Formula, Space group, Theory, Theoretical least direct gap [eV]
orthorhombic La2FeO5, Pnma, HSE06, 1.06